DFT results

Q: What does HSEsol give for monoclinic RbKOsO$_{2}$F$_{4}$ (space group Cm) (pressurized to 8 GPa)?
A: The calculated minimum direct energy gap is 3.109 eV.

Task: estimate the PBEsol result for Mn3Ga (space group Pm-3m).
Answer: magnetization M 1.07 μB per atom
Experimentally, Mn3Ga (D022, I4/mmm) has a saturation moment per atom of 0.26 μB.

Q: What does r²SCAN+rVV10 give for NbSn (space group Pm-3m) (remark: doubtful: it includes the strain energy of another functional's geometry)?
A: The total energy with respect to the I4/mmm structure is 178.8 meV/atom.

Q: What does PBEsol give for rhombohedral V$_{5}$Al$_{2}$C$_{3}$ (space group R-3m) (+1.5% shear deformation between [1-100] and [11-20])?
A: The calculated band-gap energy is 0.00 eV.

Q: What does PET-OMat-S (machine-learned potential) give for AuNiS2 (space group C2/c)?
A: The formation enthalpy is -0.21 eV atom⁻¹.

Q: What does SCAN give for monoclinic Mg$_{2}$PbZnSe$_{4}$ (space group Pm)?
A: The formation enthalpy is -0.94 eV atom⁻¹.

Task: estimate the HSE06 result for C6H8Cl2N2Ni (space group P2/c).
Answer: calculated minimum direct energy gap 3.754 eV

Q: What does mBJ give for tetragonal Ga$_{4}$AlP$_{5}$ (space group I-4m2) (pressurized to 6 GPa)?
A: The median energy of optical transitions is 5.511 eV.

Task: estimate the HSEsol result for C10H8Br2F2N2Pd (space group P-1).
Answer: calculated minimum direct energy gap 3.765 eV

Q: What does PET-OMAD-S (machine-learned potential) give for tetragonal V$_{2}$Pt$_{3}$ (space group I4/mmm)?
A: The lowest q = 0 optical phonon frequency ν$_{opt}$ (minus sign if imaginary) is 72.80 cm⁻¹.

Q: What does LDA give for monoclinic Si$_{2}$H$_{2}$Cl$_{4}$ (space group P2$_{1}$/c) (pressurized to 2 GPa)?
A: The atomic volume is 18.2 Å3/atom.

Q: What does vdW-DF-C09 give for cubic CaMnF$_{6}$ (space group Fm-3m)?
A: The magnetization M is 0.38 μB per atom.